Compound & Space group & Functional & Remark & Energy relative to the composition-weighted average of PtRuNi₂Si₂ and IrRuNi₂Si₂ in their P4mm forms [meV per atom] \\
\hline
tetragonal IrPtRu₂Ni₄Si₄ & I4mm & vdW-DF-C09 & doubtful: it includes the strain energy of another functional's geometry & -1.782 \\